Calculated properties

compound & space group & case & method & remark & result & measured \\
\hline
aqueous HF attack breaking the Si-O bond of Si(CH₂CH₂CF₃)(OH)₂-OSiH₃ (cluster model of a low-k dielectric film or a silane monolayer) & - & 3 extra explicit H2O, [etchant] = 1 M, associative alternative to the lowest pathway found & PBE0-D3(BJ)/SMD//B3LYP-D4 & this method missed its lab check & Gibbs energy barrier at 25 °C (largest rise from the reactants or any minimum reached first) 70.5 kJ/mol & - \\
SiH₃ adsorbate on RhSi(011) in the MnP structure type (axis setting b < a < c), Si-terminated and precovered with 8.8 Cl atoms per nm² & - & supercell area of 1.58 nm² & rev-vdW-DF2 & this method missed its lab check on clean surfaces; an adsorbed state may be short-lived & change in adsorption energy from the clean surface (positive if weaker) 0.25 eV & - \\
hydroxylated (1̄11) surface of monoclinic ZrO₂ with 4.5 bridging OH groups per nm² & - & surface Zr atom (bonded to 6 O, and to N of the adsorbate; 1.6 Å below the adsorbate-free surface's top heavy atom) beside intact adsorbed N2H4, adsorption density 0.75 nm⁻² & PBEsol ΔSCF on r²SCAN+rVV10 geometries & its lab check passed, but had no case like this; less sure for a transition metal in a compound & core-level Zr 3d5/2 binding-energy shift (relative to the substrate's own line) -0.25 eV & - \\
Ge(100)-(2×1) with one OH and one H coadsorbed on each dimer in a non-alternating arrangement along the row & - & C atom (in C2H6In; bonded to 3 H and In; one of 2 alike) of reacted InMe3 (split into C2H6In (on O) and CH3 (on Ge)), adsorption density 0.78 nm⁻² & HSE06 ΔSCF on r²SCAN+rVV10 geometries & its lab check passed, but had no case like this; other products may be lower & core-level C 1s binding energy (from the vacuum level of the adsorbate-free surface, calibrated to one measured line) 288.55 eV & - \\
monoclinic hafnium oxide & - & Ba substituting for Hf paired with F substituting for O, charge 0, spin 1/2, on the O site with 3 Hf at a mean 2.08 Å, about C1 symmetry, nucleus: Ba with 1 F at 2.40 Å and 7 O at 2.40 to 3.25 Å, part of the defect, 4.43 Å from the atom with the most spin & PBEsol on HSE06 geometries & this charge is never the stable one & quadrupole coupling eQVzz/h of ¹³⁷Ba -112 MHz; net spin on the atom (in its Voronoi cell) 0.027 electrons & - \\
bare Rh(111) & - & Si atom (in Cl2Si; bonded to 2 Cl, and to 3 Rh of the surface) of reacted SiHCl3 (split into Cl2Si (on Rh), H (on Rh) and Cl (on Rh)), coverage 1.01 per nm² & r²SCAN ΔSCF on r²SCAN+rVV10 geometries & its lab check passed, but had no case like this; other products may be lower & core-level Si 2p3/2 binding energy (from the Fermi level, calibrated to one measured line) 100.35 eV & - \\
cubic yttrium oxide & - & F substituting for O paired with Si substituting for Y, C1-symmetric defect with net charge -1 & r²SCAN & - & mean distance from Si to 2 O neighbours (for the defect's Si) 1.711 Å; mean distance from F to 2 Y neighbours (for the defect's F) 2.202 Å; net spin moment 1 μB & - \\
the aqueous cleavage of the Si-N bond of Si(NHSiH3)(OH)2-NHSiH3 (a cluster model of silicon nitride) by HF with H3O⁺ & - & 3 further explicit waters, etchant at 1 mol/L, its parts already together, associative path & LC-ωPBE-D3(BJ)/SMD//B3LYP-D4 & this method missed its lab check; no saddle was found, so a constrained structure stands in for it & Gibbs energy of the third transition state relative to the separated reactants (Si-N breaks, 25 °C) -9.0 kJ/mol & - \\
amorphous Ga-Zn oxide (Ga:Zn = 1:2) & - & O atom (of a hydroxyl; neighbours Ga at 1.96 Å (which has 6 O), Zn at 2.07 Å (4 O); H at 0.970 Å; 0.97 Å from the defect) at interstitial H (charge -1; as a hydroxyl; nearest metals Ga at 2.4 Å, Ga at 2.6 Å, Zn at 2.6 Å, Zn at 2.8 Å and Zn at 3.0 Å) & r²SCAN & such values missed their lab check; a learned potential made the glass; metals trap two of the electrons, and in HSE06 such forms are almost never as stable as charge +1 & quadrupole coupling C_Q of ¹⁷O -6.18 MHz; field-gradient asymmetry η 0.33 & - \\
intermediate on the gas-phase potential energy surface for In(CH₃)₃ + Si₂Cl₆ → In(SiCl₃)(CH₃)₂ + SiCl₃CH₃ & - & singlet, whose only reacting bonds are the old Si-Si and the new Si-C & PW6B95-D3(BJ)//ωB97X-D3(BJ) & not checked against measurements & enthalpy at 298 K relative to the separated reactants 27.6 kJ/mol & - \\
V_O near the interface of amorphous Al₂O₃ deposited on monolayer MoS₂ & - & 2.1 Å into the amorphous Al2O3 from interface 1, total charge 0, reaction: the O vacancy + H2 → 2 H on its cations & r²SCAN+rVV10 & one path at one site in one model; may include a change elsewhere in the stack; not checked against measurements & forward barrier 0.40 eV; reverse barrier 1.39 eV; reaction energy (final less initial state) -1.00 eV & - \\
rutile germanium dioxide & P4₂/mnm, no. 136 & Al substituting for Ge paired with Al substituting for Ge, charge -1, spin 1/2, about Cs symmetry, nucleus: O with 2 Ge at 1.85 to 1.88 Å and 1 Al at 1.88 Å, 2.65 Å from the atom with the most spin, mean of 2 alike & HSE06 & - & isotropic ¹⁷O hyperfine coupling a -3.10 MHz; axial ¹⁷O hyperfine coupling b (A∥ = a + 2b) -4.40 MHz; quadrupole coupling eQVzz/h of ¹⁷O 6.34 MHz; field-gradient asymmetry η 0.73; net spin on the atom (in its Voronoi cell) 0.022 electrons; net s spin on the atom (in its PAW sphere) 0.001 electrons & - \\
beta-silicon nitride & - & P substituting for Si, net charge -3, off-centre P in the optimised geometry, akin to an interstitial with an adjacent vacancy & HSE06 & - & distance from P to N (the 3rd nearest N among the neighbors of P and of its starting site) 2.80 Å; stretching force constant between P and N (the 3rd nearest N among the neighbors of P and of its starting site) 1.2 eV/Å²; distance from P to N (the 4th nearest N among the neighbors of P and of its starting site) 3.57 Å; stretching force constant between P and N (the 4th nearest N among the neighbors of P and of its starting site) -0.4 eV/Å² & - \\
amorphous phase of In-Ga-Zn-O with 2:3:1 cation stoichiometry & - & Zn atom (bonded to 5 O; 2.96 Å from the defect) at interstitial H (charge +1; as a hydroxyl; nearest metals Ga at 2.3 Å, Ga at 2.5 Å, Ga at 2.5 Å, Ga at 2.9 Å and Zn at 3.0 Å) & r²SCAN & such values missed their lab check; a learned potential made the glass; includes a lasting rearrangement of the glass & quadrupole coupling C_Q of ⁶⁷Zn -22.6 MHz; field-gradient asymmetry η 0.81 & - \\
YF₃(010) with an extra YF₃ formula unit & - & reaction Y(CH3)2* + F* + CH4(g) → Y(CH3)3* + HF(g) at the added Y atom (originally bonded to 6 F), 1.66 nm² supercell & ωB97M-V//r²SCAN+rVV10 & not checked against measurements & reaction energy of the ligand's uptake 3.21 eV & - \\
reaction MoCp(CO)2(NO)* → MoCp(CO)(NO)* + CO* on Mo(321) precovered with 10.8 O per nm² & - & supercell area of 1.67 nm² & optB88-vdW//rev-vdW-DF2 & the same calculation in rev-vdW-DF2 missed its lab check on clean surfaces' barriers & activation barrier from the adsorbed reactant 0.84 eV; energy of the transition state relative to the gas-phase reactant -2.16 eV; energy of the transition state less that on the clean surface, both relative to the gas 3.42 eV & - \\
Ta at the coincidence interface of Ru(0001) with two sheets of graphene & - & one solute atom per 0.82 nm², matched at 13:16 surface cells, rotated by 13.9°, graphene strained by -1% and -1% & r²SCAN+rVV10 & not checked against measurements; an idealized interface, with no sites tried inside the graphene & free-surface segregation energy from a substitutional site in bulk Ru (negative if bound) (solute on the Ru fracture surface) -0.41 eV & - \\
Re & P63/mmc & (0001) surface, 17.8 Å slab, relaxed in the 1×1 cell, cut between atomic planes 2.23 Å apart & r²SCAN & in r2SCAN the structure is unstable, or nearly so, even before it's strained; may depend on the slab's thickness & work function 4.98 eV & Re (hcp, P63/mmc): work function 5.5 eV ((0001) face, highest reported value) \\
indium zinc oxide (amorphous, 5 In per 1 Zn) & - & O atom (bonded to 3 In and 1 Zn; 3.88 Å from the defect) at an O vacancy with one H 4.1 Å away (charge +1; as H on metal; the missing O was bonded to 4 In; the metals nearest to the vacant site are In at 2.2 Å, In at 2.3 Å, In at 2.5 Å, In at 2.7 Å and Zn at 2.9 Å) & r²SCAN & such values missed their lab check; a learned potential made the glass; the sign means little, as η is near 1 & quadrupole coupling C_Q of ¹⁷O 2.52 MHz; field-gradient asymmetry η 0.97 & - \\
cobalt aluminide & Pm3̄m, no. 221 & random distribution of Al on the Co sublattice, defects on 6.1 out of 100 sites in the crystal or 12% of cobalt positions, ferromagnetic start, no atomic motion, orientational average, majority and minority spins conducting in parallel & LDA + Kubo-Greenwood on PBEsol geometries & spin mixing could raise it & residual resistivity 72.3 μΩ cm; residual resistivity per defect concentration 12 μΩ cm per % of sites & - \\
chromium atom replacing rhodium at the Σ3 [11̄0](111) symmetric tilt grain boundary in RhAl of CsCl type & - & solute concentration at the boundary of 1 atom/0.61 nm² & RPBE & not checked against measurements; the fracture surfaces are metastable & Rice-Wang change in the work of separation per solute atom (negative if embrittling) (solute at its most stable site on either fracture surface) -0.64 eV & - \\
Ru substituting for Al at the coincidence interface of Al3Sc(111) with O-terminated α-quartz SiO2(0001) & - & one solute atom per 0.87 nm², matched at 3:4 surface cells, rotated by 30°, SiO2 strained by 1.7% and 1.7% & r²SCAN & this method missed its lab check; an idealized interface, with no sites tried inside the SiO2; the partner has distorted; a lower structure may exist; the conductor would break within itself first; the fracture surfaces are metastable; the bare oxygen-rich face may have a lower form & Rice-Wang change in the work of separation per solute atom (negative if embrittling) (solute on the Al3Sc fracture surface) 0.59 eV; change in the work of separation per area (solute on the Al3Sc fracture surface) 0.11 J/m² & - \\
indium zinc oxide (amorphous, 1 In per 1 Zn) & - & O atom (bonded to 3 In and 1 Zn at 1.89 to 2.23 Å), non-defective cell, melt-quench realization 5 & LAK on r²SCAN geometries & such values missed their lab check; a learned potential made the glass & quadrupole coupling C_Q of ¹⁷O -2.20 MHz & - \\
the aqueous cleavage of the Ge-O bond of Ge(OH)3-OSiH3 (a cluster model of SiGe's oxide) by F⁻ & - & 2 further explicit waters, etchant at 1 mol/L, associative path & ωB97M-V/C-PCM//B3LYP-D4 & this method missed its lab check; the change with temperature is unreliable & log10 of the Eyring rate per bond in s⁻¹ (80 °C, 1 mol/L of etchant) 4.8 & - \\
silicon & - & substitutional B atom paired with a substitutional Bi atom, minimum-energy configuration at every charge state & DD-r²SCAN & - & relaxation volume (charge 0) -1.4 Å³; slope of the formation energy with tensile biaxial strain in the (001) plane (charge 0) 11 meV/%; slope of the formation energy with tensile strain under uniaxial stress along [110] (charge 0, minimum over orientations) -3 meV/%; slope of the formation energy with tensile strain under uniaxial stress along [110] (charge 0, maximum over orientations) 13 meV/% & - \\
activated complex in the gas-phase protolytic reaction between Ti(OH)Cl₃ and H₂O that yields Ti(OH)₂Cl₂ and HCl & - & along the singlet reaction coordinate & ωB97X-D3(BJ) & - & Ti-Cl distance (breaking bond) 2.76 Å; Ti-Cl Mayer bond order (breaking bond) 0.43; H-O distance (breaking bond) 1.28 Å; H-O Mayer bond order (breaking bond) 0.32; Ti-O distance (forming bond) 1.91 Å; Ti-O Mayer bond order (forming bond) 0.74 & - \\
gas-phase protolysis Cu(acac)2 + HN(CH3)2 → Cu(N(CH3)2)(acac) + Hacac & - & Hacac: acetylacetone (enol), acac: acetylacetonate & r²SCAN-D4//ωB97X-D3(BJ) & the same calculation in ωB97M-V missed its lab check on activation energies; the saddle lies below the separated products & activation enthalpy at 298 K (from separated reactants, doublet path) 60.4 kJ/mol & - \\
NiSi (MnP-type), (011) twin boundary, Mo on Ni site & - & solute swapped for a Ni atom 2.7 Å from the plane of the boundary, one per 0.66 nm² of boundary area & r²SCAN & not checked against measurements & segregation energy from a substitutional site in bulk NiSi (negative if bound) -0.17 eV & - \\
Ni₃Sn₄ & C2/m, no. 12 & Ni3Sn4-type structure, axes b < c < a, β = 105°, in shear on (100) along [010], other stresses relaxed & r²SCAN & - & true shear stress (at 21% shear strain) 9.05 GPa; true shear stress (at 24.5% shear strain) 9.50 GPa; true shear stress (at 26.2% shear strain) 9.47 GPa; true shear stress (at 28% shear strain) 6.34 GPa & - \\
cubic boron nitride & - & H interstitial paired with a H interstitial, charge +1, spin 1/2, about C3v symmetry, nucleus: H with 1 B at 1.31 Å, part of the defect and with the most spin & DD-PBE0 on HSE06 geometries & this charge is never the stable one & isotropic ¹H hyperfine coupling a 877 MHz; axial ¹H hyperfine coupling b (A∥ = a + 2b) 27.8 MHz; net spin on the atom (in its Voronoi cell) 0.334 electrons & - \\
the aqueous conversion of [Bi(C2O4)2(H2O)3]⁻ (distorted pentagonal bipyramidal, singlet, ligand bound by 4 carboxyl O) to [Bi(C2O4)2(H2O)2]⁻ (pentagonal pyramidal, singlet, ligand bound by 4 carboxyl O) & - & balanced by liquid water; ligand, in any protonation state: oxalate & LC-ωPBE-D3(BJ)/SMD//B3LYP-D4 with no outer waters & not checked against measurements & standard Gibbs energy change at 25 °C -8.8 kJ/mol & - \\
intermediate of the gas-phase ligand exchange AlH(CH3)2 + Al(N(CH3)2)3 → Al(N(CH3)2)(CH3)2 + AlH(N(CH3)2)2 & - & total spin 0, having both the existing and the new bonds & ωB97X-D3(BJ) & - & entropy at 298 K and 1 bar relative to the separated reactants -183.4 J/(mol K); Al-Al distance (additional bond between the two reactants) 2.66 Å; Al-Al Mayer bond order (additional bond between the two reactants) 0.16; total Hirshfeld charge on the first reactant's atoms -0.05 e & - \\